DFT results

When Li₂CaTiO₄ (I-42m, #121) is calculated with r2SCAN, the static permittivity is 10.6.
We ran a learned potential, quasi-harmonic to first order, on a structure that the potential relaxed and DFT didn't on Ir2ZnGe (Fm-3m) and found that its thermal expansion along c at 300 K by a learned potential is 9.5 10⁻⁶/K.